Calculated properties

compound  space group  theory  result
RbFe2F6  Imma  DFT (r2SCAN)  max. atomic moment 3.76 μ_B; net magnetization 0.00 T; magnitude of the spin polarization at the Fermi level 0.0 %; lowest energy among non-FM spin configurations, referenced to FM -44 meV per magnetic atom
Pt3KCsSe4  C2/c  r²SCAN+rVV10  volumetric mass density 7.36 g/cm^3; energy relative to competing phases 23 meV atom⁻¹; cohesive energy per atom 4.21 eV atom⁻¹